Calculated properties

HSE06 at r2SCAN's lattice run on boron nitride (BN) in F-43m, No. 216, Mg replacing B paired with a H interstitial defect, charge 0, nearly C3v symmetry finished: H-N bond distance at the defect site = 0.993 Å, H...N separation between the hydrogen of the defect and the closest acceptor it points towards = 1.708 Å
PBEsol at r2SCAN's lattice run on wurtzite AlN in P63mc, Li on Al's site next to interstitial H, charge +1, Cs symmetry (remark: the ground state's spin is unsure) finished: H-N bond distance at the defect site = 1.027 Å, H...N separation between the hydrogen of the defect and the closest acceptor it points towards = 2.565 Å, Li-H bond distance at the defect site = 1.899 Å